With r2SCAN, we obtain for Os diffusing interstitially in V2N (#162) a Bader charge of Os in the lowest-energy configuration of -1.74 e, a m_Os, lowest-energy state of 0 μB, a defect-induced volume change upon relaxation, lowest-energy state of 19.6 Å^3 and a minimum Os-V distance in the ground state of 2.17 Å.